Simulation summary

| crystal | space group | functional | result |
|---|---|---|---|
| PbGeTe₂ | R3m, #160 | DFT-r2SCAN | bulk modulus K 33 GPa |
| Ca₂CdBi₂ | Pm, #6 | r2SCAN+rVV10 | magnetic moment 0.00 Bohr magnetons per atom |